Computed values

Calculations on NaAlSi$_{3}$O$_{8}$ (P$\bar{1}$, #2) with a learned potential, Reuss's bound at 300 K, on a structure that the potential relaxed and DFT didn't yield a Reuss bulk modulus at 300 K by a learned potential of 56.0 GPa. Experimentally, it has a bulk modulus of 55 GPa (low albite, single crystal, high-pressure X-ray diffraction). Calculations on Lu$_{5}$Si$_{3}$ (P6$_{3}$/mcm, #193) with DFT (r2SCAN) yield a shear modulus of 68 GPa and a Young's modulus of 162 GPa. With r2SCAN+rVV10, we obtain for TlBiP$_{2}$Se$_{6}$(10$\bar{2}$) (P2$_{1}$/c, #14) a surface energy of 0.3 J/m2. Calculations on Sc$_{2}$SbS (Pnma, #62) with Eliashberg theory (on r2SCAN's linear response, with PBEsol's spin-orbit correction) yield a Sommerfeld coefficient γ in r2SCAN, with any correction for spin-orbit coupling of 3.91 mJ/(mol K²), a superconducting temperature by anisotropic Eliashberg theory in r2SCAN, with any correction for spin-orbit coupling of 0.0 K, an electron-phonon coupling λ of 0.18, a superconducting temperature by isotropic Eliashberg theory in r2SCAN, with any correction for spin-orbit coupling of 0.0 K, a product of λ and the phonons' mean square energy in r2SCAN, with any correction for spin-orbit coupling of 111 meV² and a logarithmic mean energy of the phonons that couple of 22.1 meV. With DFT (r2SCAN), we obtain for Ga$_{8}$GeO$_{14}$(001) (Pmc2$_{1}$, #26) (remark: may be polar) a surface energy of 1.1 J/m2. Calculations on ScAsO$_{4}$ (I4$_{1}$/a, #88) with r2SCAN, of the electrons alone, at long wavelengths yield a birefringence of 0.068 and a refractive index of 2.059. With r2SCAN with independent particles and HSE06's gap, at long wavelengths, we obtain for chalcopyrite InGaP$_{2}$ (gap: HSE06, wavelength: 775, thickness: 500) a long-wave refractive index by independent particles of 3.01 and a long-wave birefringence by independent particles of 0.017. Calculations on Cu$_{2}$NiSiO$_{5}$ (C2/m, #12) with harmonic phonons (r2SCAN+U, with PBEsol+U's Born charges) yield a root-mean-square displacement of Cu along one axis at 298 K by r2SCAN+U of 0.081 Å and a mean frequency of Cu's vibrations by r2SCAN+U of 209 cm⁻¹. With HSEsol, we obtain for InAlSb$_{2}$ (P$\bar{4}$m2, #115) a volume of 31 Å³/atom. With DFT (r2SCAN), we obtain for Hf$_{4}$ZrC$_{5}$ (I4/m, #87) a ratio of the second-greatest to the greatest of the three principal plasma energies of 1, a share of sunlight that a flat surface absorbs of 52 %, a transmittance of daylight through a film 10 nm thick of 33 %, a plasmonic quality −ε1/ε2 at 633 nm of 0.00, a reflectance at 633 nm of 45 % and a contrast of the reflectance between polarisations at 633 nm of 0 points. With DFT (r2SCAN), we obtain for GdBiTe (P4/nmm, #129) a shear modulus of 33 GPa and a Young's modulus of 84 GPa. Calculations on Ca$_{2}$Cu$_{2}$Si$_{3}$ (Cmcm, #63) with DFT (r2SCAN) yield a phonon-limited resistivity at 300 K of 27 μΩ cm. Calculations on BaSr(O2)2 (C2/m) with HSE06, with r2SCAN's spin-orbit correction yield a calculated band gap in the photodiode of 4.71 eV. With DFT (r2SCAN), we obtain for BaThCd$_{4}$ (P6/mmm, #191) a phonon-limited resistivity at 300 K along the best direction in r2SCAN of 42.65 μΩ cm. With r2SCAN+rVV10, we obtain for Pr3Mg7In4 (C2/m) a density of 4.90 g/cm³, an energy above competing phases of 12 meV/atom and a states at Fermi level of 0.38 per eV per atom. With DFT (r2SCAN), we obtain for BaZnGeSe4 (Ama2) an energy of formation of -1.1 eV/atom.